Computed values

crystal & system & method & remark & average static electronic dipole polarizability [Å³] \\
\hline
gaseous Hf(OMe)3(OSiMe3) & name: trimethoxo(trimethylsiloxo)hafnium & ωB97M-V without VV10//ωB97X-D3(BJ) & not checked against measurements & 23.5 \\
gaseous MnCp(CO)2(PF3) & name: dicarbonyl(cyclopentadienyl)(trifluorophosphine)manganese & ωB97M-V without VV10//ωB97X-D3(BJ) & not checked against measurements & 18.9 \\